Simulation summary

| Formula | System | Method | Result |
|---|---|---|---|
| gaseous AlH2(AsH3) | name: (arsine)dihydridoaluminium | ωB97X-D3(BJ) | Al-H distance (center to ligand) 1.598 Å; Al-As distance 2.568 Å; As-Al-H angle 98 degrees; H-Al-H angle 120 degrees |
| gaseous AlH(NMe2) | name: (dimethylamido)hydridoaluminium | ωB97X-D3(BJ) | Al-H distance (center to ligand) 1.604 Å; Al-N distance 1.780 Å; H-Al-N angle 115 degrees |
| post-reactive complex for AlH(CH3)2 + SiH2I2 → Al(CH3)2I + SiH3I (ligand exchange, gas phase) | singlet | ωB97X-D3(BJ) | Al-H distance (bond that the reaction breaks) 3.60 Å; Al-H Mayer bond order (bond that the reaction breaks) 0.00; Si-I distance (bond that the reaction breaks) 3.75 Å; Si-I Mayer bond order (bond that the reaction breaks) 0.05; Al-I distance (bond that the reaction forms) 2.51 Å; Al-I Mayer bond order (bond that the reaction forms) 0.99 |
| gaseous AlH2(NMe3)⁺ | singlet, cation of: dihydrido(trimethylamine)aluminium | ωB97X-D3(BJ) | Al-H distance (center to ligand) 1.560 Å; Al-N distance 1.946 Å; H-Al-H angle 138 degrees; H-Al-N angle 111 degrees |
| SiHCl3 + Al(CH3)3 → SiCl3CH3 + AlH(CH3)2 ligand-exchange transition state in the gas phase | singlet path | ωB97X-D3(BJ) | Al-H distance (forming bond) 1.68 Å; Al-H Mayer bond order (forming bond) 0.41 |
| gaseous AlH2(NMe2)⁺ | doublet, cation of: (dimethylamido)dihydridoaluminium | ωB97X-D3(BJ) | Al-H distance (center to ligand) 1.556 Å; Al-N distance 1.943 Å; H-Al-H angle 140 degrees; H-Al-N angle 110 degrees |
| IrH(CO)4 + Al(CH3)3 → Ir(CH3)(CO)4 + AlH(CH3)2 ligand-exchange transition state in the gas phase | singlet path | ωB97X-D3(BJ) | Al-H distance (forming bond) 1.67 Å; Al-H Mayer bond order (forming bond) 0.68 |
| gaseous AlH2(OMe) | name: dihydrido(methoxo)aluminium | ωB97X-D3(BJ) | Al-H distance (center to ligand) 1.582 Å; Al-O distance 1.689 Å; H-Al-H angle 125 degrees; smallest H-Al-O angle 117 degrees; largest H-Al-O angle 119 degrees |
| gaseous AlH(NCO)⁺ | singlet, cation of: hydrido(isocyanato)aluminium | ωB97X-D3(BJ) | Al-H distance 1.540 Å; Al-N distance 1.676 Å; H-Al-N angle 180 degrees |
| gaseous AlHFCl⁻ | doublet, anion of: chlorofluorohydridoaluminium | ωB97X-D3(BJ) | Al-H distance 1.627 Å; Al-F distance 1.711 Å; Al-Cl distance 2.228 Å; Cl-Al-F angle 107 degrees; Cl-Al-H angle 107 degrees; F-Al-H angle 110 degrees |
| gas-phase reaction between AlH(CH3)2 and SiCl2 yielding the insertion product Al(SiHCl2)(CH3)2 | - | ωB97X-D3(BJ) | Al-H distance (broken bond, in the product) 3.48 Å; Al-H Mayer bond order (broken bond, in the product) 0.00; Al-Si distance (new bond in the product) 2.44 Å; Al-Si Mayer bond order (new bond in the product) 0.80; Si-H distance (new bond in the product) 1.48 Å; Si-H Mayer bond order (new bond in the product) 0.94 |
| gaseous AlH(NEt2)⁻ | singlet, anion of: (diethylamido)hydridoaluminium | ωB97X-D3(BJ) | Al-H distance (center to ligand) 1.706 Å; Al-N distance 1.869 Å; H-Al-N angle 95 degrees |
| gaseous AlH2(NH2)⁺ | doublet, cation of: amidodihydridoaluminium | ωB97X-D3(BJ) | Al-H distance (center to ligand) 1.556 Å; Al-N distance 1.959 Å; H-Al-H angle 145 degrees; H-Al-N angle 108 degrees |
| gaseous AlHCl | name: chlorohydridoaluminium | ωB97X-D3(BJ) | Al-H distance 1.598 Å; Al-Cl distance 2.110 Å; Cl-Al-H angle 116 degrees |
| product complex of the gas-phase ligand exchange SiHCl3 + Al(N(CH3)2)3 → SiCl3N(CH3)2 + AlH(N(CH3)2)2 | singlet | ωB97X-D3(BJ) | Al-H distance (bond that the reaction forms) 1.59 Å; Al-H Mayer bond order (bond that the reaction forms) 1.03 |
| the gas-phase abstraction AlH(CH3)2 + NH2 → Al(CH3)2 + NH3 | - | ωB97X-D3(BJ) | Al-H distance (reacting bond in the first reactant) 1.59 Å; Al-H Mayer bond order (reacting bond in the first reactant) 0.94; Hirshfeld charge on the Al in the first reactant 0.55 e |
| gaseous AlH(SH)⁻ | singlet, anion of: hydrido(sulfanyl)aluminium | ωB97X-D3(BJ) | Al-H distance (center to ligand) 1.684 Å; Al-S distance 2.325 Å; H-Al-S angle 91 degrees |
| gaseous [AlH2F]2 | - | PBE0-D3(BJ) | Al-H distance (centre to ligand) 1.570 Å; Al-F distance (centre to ligand) 1.830 Å; intrinsic atomic orbital charge on the central Al 1.03 e; Bader charge on the central Al 2.37 e; distance between the two central atoms 2.798 Å |
| gaseous AlH3(AsH3) | name: (arsine)trihydridoaluminium | ωB97X-D3(BJ) | Al-H distance (center to ligand) 1.594 Å; Al-As distance 2.598 Å; As-Al-H angle 97 degrees; H-Al-H angle 119 degrees |
| gaseous AlH2Ph⁺ | doublet, cation of: dihydrido(phenyl)aluminium | ωB97X-D3(BJ) | Al-H distance (center to ligand) 1.565 Å; Al-C distance (center to ligand) 2.048 Å; C-Al-H angle 113 degrees; H-Al-H angle 135 degrees |
| an intermediate of the gas-phase ligand exchange AlH(CH3)2 + AlI3 → Al(CH3)2I + AlHI2 | singlet, with both the old and the new bonds | ωB97X-D3(BJ) | Al-H distance (bond that the reaction breaks) 1.74 Å; Al-H Mayer bond order (bond that the reaction breaks) 0.41; Al-I distance (bond that the reaction breaks) 2.58 Å; Al-I Mayer bond order (bond that the reaction breaks) 0.77; Al-I distance (bond that the reaction forms) 2.67 Å; Al-I Mayer bond order (bond that the reaction forms) 0.57 |
| gaseous AlH(NMe2)⁻ | singlet, anion of: (dimethylamido)hydridoaluminium | ωB97X-D3(BJ) | Al-H distance (center to ligand) 1.704 Å; Al-N distance 1.866 Å; H-Al-N angle 95 degrees |
| gaseous AlH2(OH) | name: dihydrido(hydroxo)aluminium | ωB97X-D3(BJ) | Al-H distance (center to ligand) 1.574 Å; Al-O distance 1.699 Å; H-Al-H angle 124 degrees; smallest H-Al-O angle 116 degrees; largest H-Al-O angle 120 degrees |
| gaseous AlH(NEt2) | name: (diethylamido)hydridoaluminium | ωB97X-D3(BJ) | Al-H distance (center to ligand) 1.610 Å; Al-N distance 1.788 Å; H-Al-N angle 113 degrees |
| gaseous AlH3(py) | py: pyridine | PBE0-D3(BJ) | Al-H distance (centre to ligand) 1.602 Å; Al-N distance (centre to ligand) 2.032 Å; intrinsic atomic orbital charge on the central Al 0.52 e; Bader charge on the central Al 2.28 e |
| gaseous AlH(SiH3) | name: hydrido(silyl)aluminium | ωB97X-D3(BJ) | Al-H distance (center to ligand) 1.601 Å; Al-Si distance 2.456 Å; H-Al-Si angle 118 degrees |
| gaseous AlH(NHtBu) | name: (tert-butylamido)hydridoaluminium | ωB97X-D3(BJ) | Al-H distance (center to ligand) 1.607 Å; Al-N distance 1.779 Å; H-Al-N angle 113 degrees |
| gaseous AlH2Ph⁻ | doublet, anion of: dihydrido(phenyl)aluminium | ωB97X-D3(BJ) | Al-H distance (center to ligand) 1.632 Å; Al-C distance (center to ligand) 2.008 Å; C-Al-H angle 110 degrees; H-Al-H angle 114 degrees |
| exchange reaction Al(CH3)2Cl(g) + SiH2Cl2(g) → AlH(CH3)Cl(g) + SiHCl2CH3(g) | - | ωB97X-D3(BJ) | Al-H distance (new bond in the first product) 1.58 Å; Al-H Mayer bond order (new bond in the first product) 0.95; Hirshfeld charge on the Al in the first product 0.55 e; Si-C distance (new bond in the second product) 1.85 Å; Si-C Mayer bond order (new bond in the second product) 1.15; Hirshfeld charge on the Si in the second product 0.36 e |
| intermediate in the gas-phase ligand-exchange reaction AlH(CH3)2 + Al(C2H5)3 → Al(C2H5)(CH3)2 + AlH(C2H5)2 | singlet, with both the old and the new bonds | ωB97X-D3(BJ) | Al-H distance (bond that the reaction forms) 1.73 Å; Al-H Mayer bond order (bond that the reaction forms) 0.46 |
| gaseous AlH(OSiH3)⁺ | singlet, cation of: hydrido(siloxo)aluminium | ωB97X-D3(BJ) | Al-H distance (center to ligand) 1.541 Å; Al-O distance 1.607 Å; H-Al-O angle 180 degrees |
| gaseous AlH2(OMe)⁺ | doublet, cation of: dihydrido(methoxo)aluminium | ωB97X-D3(BJ) | Al-H distance (center to ligand) 1.556 Å; Al-O distance 1.820 Å; H-Al-H angle 147 degrees; H-Al-O angle 106 degrees |